First-principles data

r2SCAN+D4 run on 1T-zirconium(IV) telluride finished: exfoliation energy = 16.05 meV/Å²
r2SCAN run on Th₃B₂N₃ (Cmmm) finished: formation energy = -1.42 eV per atom
r2SCAN run on (101)-oriented Ca₄(CN₂)N₂ surface (Pnma) finished: surface energy = 0.81 J/m²
G0W0 with spin-orbit coupling run on NaMgAs (P4/nmm) finished: computed band gap = 2.27 eV
r2SCAN+rVV10 run on AgIn₅O₈ (F-43m) finished: bulk modulus = 146 GPa
r2SCAN run on ScRuB2 (Pnma), (100) surface finished: surface energy = 2.70 J/m²
r2SCAN+rVV10 run on HfNbO₄ (I4₁md) finished: bulk modulus = 233 GPa
r2SCAN+rVV10 run on (100)-oriented Ba₃Pt₄Sb₄ surface (Immm) finished: surface energy = 0.63 J/m²